DFT results

1. B2 AlRu (Pm3̄m): DFT (PBE) electronic DOS in a window of about ±0.2 eV centered on the Fermi energy 0.786 states/eV per atom, Fermi-surface average of vF 5.606 10⁵ m/s